First-principles data

[DFT-PBE] As2CaRh2 (I4/mmm, no. 139): D_calc = 6.96 g/cm³, E_coh = 4.61 eV/atom, density of states at the Fermi level = 0.82 per eV per atom
[r²SCAN+rVV10] P2S3Se3Zn2 (R-3, no. 148): D_calc = 4.12 g/cm³, energy relative to the most stable decomposition products = 11 meV atom⁻¹, E_coh = 3.22 eV/atom
[optB86b-vdW] 4Hc-TaSe2 (P63mc): D_calc = 8.56 g/cm³, energy relative to the most stable decomposition products = -56 meV atom⁻¹, density of states at the Fermi level = 0.87 per eV per atom [lab value: TaSe2 (α): density 8.6 g/cm³]
[DFT (LDA)] β-moly disilicide: D_calc = 6.47 g/cm³, density of states at the Fermi level = 0.02 per eV per atom [lab value: density 6.29 g/cm³ (C40, hexagonal, X-ray)]